| Crystal | System | Method | Remark | Saddle-point energy with respect to the gaseous reactant [eV] |
|---|---|---|---|---|
| the reaction HCOOH* → HCOO* + H* on Mo(110) precovered with 8.9 Cl per nm² | 1.12 nm² cell | optB88-vdW//rev-vdW-DF2 | the same calculation in rev-vdW-DF2 missed its lab check on clean surfaces' barriers; the layer rearranges into a higher form than its reference, and a lower one may exist; any barrier to entering the layer is left out | 0.27 |
| reaction Ru(EtCp)(dmpd)* → Ru(CH3C(CH)CHC(CH2)CH3)(EtCp)* + H* on Ru(0001) precovered with 0.6 (EtCp) per nm² | 1.59 nm² cell, dmpd: 2,4-dimethylpentadienyl | rev-vdW-DF2 | this method missed its lab check on clean surfaces' barriers; any barrier to entering the layer is left out | -0.89 |